- amorphous InGaZnO4 (a-InGaZnO4), O atom (bonded to 2 In, 1 Ga and 1 Zn; to 2 In and 2 Ga without the defect; 2.80 Å from the defect) at an O vacancy holding one H (charge -1; as H on metal; the missing O was bonded to 1 In and 2 Ga; nearest metals Ga at 1.5 Å, Zn at 1.6 Å, Zn at 2.3 Å, Ga at 2.5 Å and Ga at 3.0 Å): LAK on r2SCAN geometries (remark: such values missed their lab check; a learned potential made the glass; metals trap two of the electrons, and in HSE06 such forms are almost never as stable as charge +1) C_Q (e²qQ/h) of ¹⁷O 3.63 MHz
- α-quartz SiO2(0001) slab with a geminal hydroxyl coverage of 9.7 OH/nm², ordered monolayer of the silanetriol C8H20O3Si (O-H* + R-Si(OH)3 → O-Si(OH)2R* + H2O, R = octyl), molecules packed at 3.25 per nm², 2 to a cell: r2SCAN+rVV10 on rev-vdW-DF2 geometries (remark: not checked against measurements; the silanes aren't cross-linked) reaction energy per molecule relative to the uncoated surface and gas-phase molecules (negative = favorable) -1.02 eV